DFT results

| crystal | system | method | remark | result |
|---|---|---|---|---|
| non-crystalline Ga-Zn oxide of metal composition Ga:Zn = 1:1 | O atom (bonded to 1 Ga and 2 Zn; to 1 Ga and 3 Zn without the defect; 1.69 Å from the defect) at interstitial H (charge +1; as a hydroxyl; nearest metals Zn at 2.2 Å, Ga at 2.3 Å, Zn at 2.4 Å, Zn at 2.6 Å and Ga at 2.6 Å) | r2SCAN meta-GGA | such values missed their lab check; a learned potential made the glass | ¹⁷O quadrupole coupling constant (C_Q) -3.38 MHz; asymmetry parameter η of the electric field gradient tensor 0.84 |
| a-In–Ga–Zn–O with cation ratio In:Ga:Zn = 5:1:3 | O atom (of a hydroxyl; neighbours Zn at 2.09 Å (which has 5 O), In at 2.13 Å (5 O), In at 2.49 Å (5 O); H at 1.002 Å; 1.0 Å from the defect) at interstitial H (charge -1; as a hydroxyl; nearest metals Zn at 2.3 Å, Zn at 2.4 Å, In at 2.5 Å, Zn at 2.7 Å and Ga at 2.8 Å) | r2SCAN meta-GGA | such values missed their lab check; a learned potential made the glass; the structure isn't a minimum in HSE06; it may ionize in a larger cell; metals trap two of the electrons, and in HSE06 such forms are almost never as stable as charge +1; includes a lasting rearrangement of the glass; the sign means little, as η is near 1 | ¹⁷O quadrupole coupling constant (C_Q) 3.76 MHz; asymmetry parameter η of the electric field gradient tensor 0.97 |
| non-crystalline In-Zn oxide of metal composition In:Zn = 1:5 | O atom (bonded to 4 Zn; 3.31 Å from the defect) at interstitial H (charge -1; as H on metal; nearest metals In at 1.8 Å, Zn at 1.8 Å, Zn at 2.8 Å, Zn at 2.9 Å and Zn at 3.0 Å) | r2SCAN meta-GGA | such values missed their lab check; a learned potential made the glass; usually not the lowest form at this charge; the sign means little, as η is near 1 | ¹⁷O quadrupole coupling constant (C_Q) 1.70 MHz; asymmetry parameter η of the electric field gradient tensor 0.91 |
| amorphous In-Zn oxide (In:Zn = 1:2) | O atom (bonded to 3 In and 1 Zn; 3.53 Å from the defect) at interstitial H (charge -1; as H on metal; nearest metals Zn at 1.6 Å, In at 2.2 Å, Zn at 2.4 Å, In at 3.1 Å and Zn at 3.1 Å) | r2SCAN meta-GGA | such values missed their lab check; a learned potential made the glass; usually not the lowest form at this charge | ¹⁷O quadrupole coupling constant (C_Q) -1.84 MHz; asymmetry parameter η of the electric field gradient tensor 0.77 |
| non-crystalline In-Zn oxide of metal composition In:Zn = 5:1 | O atom (bonded to 4 In at 2.10 to 2.46 Å), defect-free, melt-quenched sample 6 | LAK on r²SCAN geometries | such values missed their lab check; a learned potential made the glass | ¹⁷O quadrupole coupling constant (C_Q) 3.75 MHz |
| non-crystalline In-Ga oxide of metal composition In:Ga = 1:1 | O atom (bonded to 3 Ga; to 1 In and 3 Ga without the defect; 1.94 Å from the defect) at an O vacancy (charge 0; the missing O was bonded to 3 Ga; nearest metals Ga at 1.4 Å, Ga at 1.9 Å, Ga at 2.3 Å, In at 3.4 Å and Ga at 3.7 Å) | r2SCAN meta-GGA | such values missed their lab check; a learned potential made the glass | ¹⁷O quadrupole coupling constant (C_Q) 5.11 MHz; asymmetry parameter η of the electric field gradient tensor 0.56 |
| non-crystalline Ga-Zn oxide of metal composition Ga:Zn = 5:1 | O atom (bonded to 4 Ga at 1.90 to 2.25 Å), defect-free, melt-quenched sample 5 | r²SCAN with semicore states | such values missed their lab check; a learned potential made the glass; the sign means little, as η is near 1 | ¹⁷O quadrupole coupling constant (C_Q) -3.29 MHz |
| non-crystalline Ga-Zn oxide of metal composition Ga:Zn = 2:1 | O atom (neighbours Ga at 1.84 Å (which has 4 O), Ga at 1.87 Å (3 O), Zn at 1.95 Å (4 O); 2.62 Å from the defect) at an O vacancy holding two H (charge 0; as two H on metals; the missing O was bonded to 2 Ga and 1 Zn; nearest metals Ga at 1.7 Å, Ga at 1.9 Å, Zn at 2.0 Å, Zn at 3.0 Å and Ga at 3.1 Å) | r2SCAN meta-GGA | such values missed their lab check; a learned potential made the glass | ¹⁷O quadrupole coupling constant (C_Q) 5.15 MHz; asymmetry parameter η of the electric field gradient tensor 0.69 |
| a-In–Ga–Zn–O with cation ratio In:Ga:Zn = 3:2:1 | O atom (bonded to 2 In, 1 Ga and 1 Zn; 2.88 Å from the defect) at an O vacancy with one H 2.3 Å away (charge -1; as H on metal; the missing O was bonded to 2 In and 2 Ga; the metals nearest to the vacant site are In at 1.8 Å, Ga at 2.2 Å, In at 2.4 Å, Ga at 2.4 Å and In at 2.8 Å) | LAK on r²SCAN geometries | such values missed their lab check; a learned potential made the glass; metals trap two of the electrons, and in HSE06 such forms are almost never as stable as charge +1 | ¹⁷O quadrupole coupling constant (C_Q) 2.44 MHz |
| a-InGaZnO₄ (cooling rate 3 K/ps) | O atom (bonded to 1 In, 1 Ga and 1 Zn; 2.02 Å from the defect) at interstitial H (charge +1; as a hydroxyl; nearest metals Ga at 2.4 Å, Zn at 2.5 Å, In at 2.6 Å, In at 3.1 Å and Zn at 3.1 Å) | r2SCAN meta-GGA | such values missed their lab check; a learned potential made the glass | ¹⁷O quadrupole coupling constant (C_Q) 5.09 MHz; asymmetry parameter η of the electric field gradient tensor 0.28 |
| non-crystalline In-Ga oxide of metal composition In:Ga = 2:1 | O atom (bonded to 1 In and 2 Ga; 3.50 Å from the defect) at interstitial H (charge +1; as a hydroxyl; nearest metals Ga at 2.4 Å, In at 2.6 Å, Ga at 2.7 Å, In at 2.7 Å and Ga at 2.8 Å) | r2SCAN meta-GGA | such values missed their lab check; a learned potential made the glass | ¹⁷O quadrupole coupling constant (C_Q) 3.79 MHz; asymmetry parameter η of the electric field gradient tensor 0.69 |
| non-crystalline In-Zn oxide of metal composition In:Zn = 1:3 | O atom (bonded to 4 Zn; 4.00 Å from the defect) at two interstitial H from a split H2 (charge 0; as one H on metal and a hydroxyl; the metals nearest to either H are Zn at 1.6 Å, Zn at 2.3 Å, Zn at 2.4 Å, Zn at 2.4 Å and Zn at 2.6 Å) | r2SCAN meta-GGA | such values missed their lab check; a learned potential made the glass | ¹⁷O quadrupole coupling constant (C_Q) -1.78 MHz; asymmetry parameter η of the electric field gradient tensor 0.17 |
| a-In–Ga–Zn–O with cation ratio In:Ga:Zn = 4:1:1 | O atom (bonded to 1 In, 1 Ga and 2 Zn; 3.02 Å from the defect) at an O vacancy holding one H (charge +1; as H on metal; the missing O was bonded to 2 In, 1 Ga and 1 Zn; nearest metals Ga at 1.6 Å, Zn at 2.1 Å, In at 2.4 Å, In at 2.5 Å and Ga at 3.2 Å) | LAK on r²SCAN geometries | such values missed their lab check; a learned potential made the glass | ¹⁷O quadrupole coupling constant (C_Q) 3.10 MHz |
| amorphous In-Ga oxide (In:Ga = 1:5) | O atom (bonded to 4 Ga; 3.03 Å from the defect) at an O vacancy (charge 0; the missing O was bonded to 3 Ga; nearest metals Ga at 1.4 Å, Ga at 1.7 Å, Ga at 2.8 Å, Ga at 3.1 Å and Ga at 3.3 Å) | LAK on r²SCAN geometries | such values missed their lab check; a learned potential made the glass; includes a lasting rearrangement of the glass; the sign means little, as η is near 1 | ¹⁷O quadrupole coupling constant (C_Q) 2.60 MHz |
| a-In–Ga–Zn–O with cation ratio In:Ga:Zn = 1:3:6 | O atom (bonded to 4 Zn; 2.59 Å from the defect) at an O vacancy holding one H (charge -1; as H on metal; the missing O was bonded to 1 In, 1 Ga and 2 Zn; nearest metals Zn at 1.9 Å, Zn at 2.0 Å, Ga at 2.0 Å, In at 2.2 Å and Zn at 2.8 Å) | LAK on r²SCAN geometries | such values missed their lab check; a learned potential made the glass; it may ionize in a larger cell; metals trap two of the electrons, and in HSE06 such forms are almost never as stable as charge +1; the sign means little, as η is near 1 | ¹⁷O quadrupole coupling constant (C_Q) 1.62 MHz |
| a-In–Ga–Zn–O with cation ratio In:Ga:Zn = 2:3:1 | O atom (bonded to 1 In and 2 Ga; to 2 In and 2 Ga without the defect; 3.28 Å from the defect) at an O vacancy (charge 0; the missing O was bonded to 1 In, 1 Ga and 2 Zn; nearest metals Ga at 1.3 Å, Zn at 1.8 Å, Zn at 1.9 Å, In at 2.4 Å and In at 3.3 Å) | LAK on r²SCAN geometries | such values missed their lab check; a learned potential made the glass; the sign means little, as η is near 1 | ¹⁷O quadrupole coupling constant (C_Q) 3.25 MHz |
| am-Ga₂O₃ | O atom (bonded to 3 Ga; 3.88 Å from the defect) at an O vacancy (charge 0; the missing O was bonded to 3 Ga; nearest metals Ga at 1.4 Å, Ga at 1.6 Å, Ga at 2.3 Å, Ga at 3.1 Å and Ga at 3.6 Å) | HSE06 on r²SCAN geometries | such values missed their lab check; a learned potential made the glass | ¹⁷O quadrupole coupling constant (C_Q) 6.35 MHz |
| non-crystalline Ga-Zn oxide of metal composition Ga:Zn = 1:5 | O atom (bonded to 2 Ga and 2 Zn; 3.87 Å from the defect) at interstitial H (charge -1; as H on metal; nearest metals Zn at 1.6 Å, Zn at 1.8 Å, Zn at 3.1 Å, Zn at 3.2 Å and Ga at 3.3 Å) | r2SCAN meta-GGA | such values missed their lab check; a learned potential made the glass; usually not the lowest form at this charge; the sign means little, as η is near 1 | ¹⁷O quadrupole coupling constant (C_Q) -3.85 MHz; asymmetry parameter η of the electric field gradient tensor 0.99 |
| amorphous In-Ga-Zn oxide (In:Ga:Zn = 1:2:1) | O atom (bonded to 2 In, 1 Ga and 1 Zn at 1.99 to 2.29 Å), defect-free, quenched sample 7 | LAK on r²SCAN geometries | such values missed their lab check; a learned potential made the glass | ¹⁷O quadrupole coupling constant (C_Q) -2.63 MHz |
| non-crystalline In-Ga oxide of metal composition In:Ga = 3:1 | O atom (bonded to 3 In and 1 Ga at 2.12 to 2.21 Å), defect-free, melt-quenched sample 6 | r²SCAN with semicore states | such values missed their lab check; a learned potential made the glass | ¹⁷O quadrupole coupling constant (C_Q) -3.41 MHz |
| a-In–Ga–Zn–O with cation ratio In:Ga:Zn = 5:1:6 | O atom (bonded to 3 In and 1 Zn at 2.05 to 2.37 Å), defect-free, melt-quenched sample 5 | LAK on r²SCAN geometries | such values missed their lab check; a learned potential made the glass | ¹⁷O quadrupole coupling constant (C_Q) 2.03 MHz |
| a-In–Ga–Zn–O with cation ratio In:Ga:Zn = 10:1:1 | O atom (bonded to 3 In and 1 Ga; 2.38 Å from the defect) at an O vacancy holding two H (charge +2; as one H on metal and a hydroxyl; the missing O was bonded to 2 In and 1 Ga; nearest metals Ga at 1.8 Å, In at 2.0 Å, In at 2.3 Å, In at 3.2 Å and In at 3.5 Å) | r2SCAN meta-GGA | such values missed their lab check; a learned potential made the glass; the sign means little, as η is near 1 | ¹⁷O quadrupole coupling constant (C_Q) 2.90 MHz; asymmetry parameter η of the electric field gradient tensor 0.98 |
| a-In–Ga–Zn–O with cation ratio In:Ga:Zn = 1:4:1 | O atom (bonded to 2 Ga and 1 Zn; 3.68 Å from the defect) at an O vacancy (charge +2; the missing O was bonded to 2 Ga and 1 Zn; nearest metals Zn at 2.0 Å, Ga at 2.3 Å, Ga at 2.6 Å, In at 3.0 Å and Ga at 3.7 Å) | r2SCAN meta-GGA | such values missed their lab check; a learned potential made the glass; includes a lasting rearrangement of the glass | ¹⁷O quadrupole coupling constant (C_Q) 5.37 MHz; asymmetry parameter η of the electric field gradient tensor 0.51 |
| amorphous Ga-Zn oxide (Ga:Zn = 1:2) | O atom (bonded to 3 Zn; 3.43 Å from the defect) at an O vacancy (charge 0; the missing O was bonded to 1 Ga and 3 Zn; nearest metals Zn at 1.5 Å, Ga at 1.7 Å, Zn at 2.2 Å, Zn at 2.2 Å and Zn at 3.3 Å) | r2SCAN meta-GGA | such values missed their lab check; a learned potential made the glass | ¹⁷O quadrupole coupling constant (C_Q) 5.25 MHz; asymmetry parameter η of the electric field gradient tensor 0.79 |
| a-In–Ga–Zn–O with cation ratio In:Ga:Zn = 2:1:3 | O atom (bonded to 1 In, 1 Ga and 2 Zn at 1.86 to 2.18 Å), defect-free, melt-quenched sample 7 | r²SCAN with semicore states | such values missed their lab check; a learned potential made the glass | ¹⁷O quadrupole coupling constant (C_Q) 2.72 MHz |
| amorphous In-Ga-Zn oxide (In:Ga:Zn = 1:3:2) | O atom (bonded to 1 In, 1 Ga and 2 Zn; 3.02 Å from the defect) at interstitial H (charge +1; as a hydroxyl; nearest metals Ga at 2.4 Å, Ga at 2.5 Å, Ga at 2.5 Å, Zn at 2.6 Å and In at 3.1 Å) | LAK on r²SCAN geometries | such values missed their lab check; a learned potential made the glass | ¹⁷O quadrupole coupling constant (C_Q) 2.09 MHz |
| non-crystalline In-Zn oxide of metal composition In:Zn = 2:1 | O atom (bonded to 1 In and 3 Zn; 2.81 Å from the defect) at an O vacancy holding two H (charge +2; as one H on metal and a hydroxyl; the missing O was bonded to 1 In and 2 Zn; nearest metals Zn at 1.7 Å, In at 2.1 Å, Zn at 2.5 Å, In at 3.4 Å and In at 3.5 Å) | HSE06 on r²SCAN geometries | such values missed their lab check; a learned potential made the glass | ¹⁷O quadrupole coupling constant (C_Q) 3.69 MHz |
| a-In–Ga–Zn–O with cation ratio In:Ga:Zn = 2:1:2 | O atom (bonded to 1 In, 1 Ga and 2 Zn; 3.56 Å from the defect) at interstitial H (charge -1; as a hydroxyl; nearest metals In at 2.7 Å, Zn at 2.7 Å, Zn at 2.7 Å, Ga at 2.9 Å and Zn at 3.0 Å) | r2SCAN meta-GGA | such values missed their lab check; a learned potential made the glass; metals trap two of the electrons, and in HSE06 such forms are almost never as stable as charge +1; includes a lasting rearrangement of the glass; the sign means little, as η is near 1 | ¹⁷O quadrupole coupling constant (C_Q) -3.12 MHz; asymmetry parameter η of the electric field gradient tensor 0.90 |
| non-crystalline In-Ga oxide of metal composition In:Ga = 1:2 | O atom (bonded to 1 In and 2 Ga at 1.87 to 2.22 Å), defect-free, melt-quenched sample 3 | LAK on r²SCAN geometries | such values missed their lab check; a learned potential made the glass | ¹⁷O quadrupole coupling constant (C_Q) 3.78 MHz |
| am-In₂O₃ | O atom (bonded to 4 In; 3.30 Å from the defect) at an O vacancy holding one H (charge +1; as H on metal; the missing O was bonded to 4 In; nearest metals In at 2.0 Å, In at 2.4 Å, In at 2.5 Å, In at 2.6 Å and In at 3.4 Å) | HSE06 on r²SCAN geometries | such values missed their lab check; a learned potential made the glass | ¹⁷O quadrupole coupling constant (C_Q) -1.49 MHz |
| a-In–Ga–Zn–O with cation ratio In:Ga:Zn = 3:1:1 | O atom (bonded to 2 In and 1 Ga at 1.89 to 2.18 Å), defect-free, melt-quenched sample 5 | r²SCAN with semicore states | such values missed their lab check; a learned potential made the glass | ¹⁷O quadrupole coupling constant (C_Q) 3.56 MHz |